Q: What does r2SCAN give for Li₂V₂Se₃S in P3m1, trigonal?
A: The effective mass of electrons is 2.20 m0.

Q: What does r2SCAN+U give for Ni(SO₄)₂ in R3, rhombohedral?
A: The effective mass of electrons is 10.00 m0.

Task: estimate the r2SCAN result for CsLi₃Cl₄ in Cmcm, orthorhombic.
Answer: effective mass of electrons 0.53 m0

Q: What does r2SCAN+rVV10 give for Tl2NpCl4F2 in C2/m?
A: The effective mass of electrons is 13.00 m0.

Q: What does r2SCAN give for Ta2NbO7F in Cmmm?
A: The effective mass of electrons is 0.52 m0.

Task: estimate the r2SCAN+rVV10 result for Cs₂Pr₂ThTe₆ in C2/m, monoclinic.
Answer: effective mass of electrons 0.66 m0

Task: estimate the r2SCAN+rVV10 result for indium selenoiodide (InSeI) in P3m1, trigonal.
Answer: effective mass of electrons 0.45 m0

Task: estimate the r2SCAN+rVV10 result for C₆H₈MnN₁₀O₂ in Aea2, orthorhombic.
Answer: effective mass of electrons 6.80 m0